Computed values

tetragonal Fe4CoB2P (space group I4/mcm, No. 140) by r2SCAN → volume 9.5 Å³ per atom
cubic TiCoRhIn (space group F-43m, No. 216) by r2SCAN → formation energy -0.52 eV per atom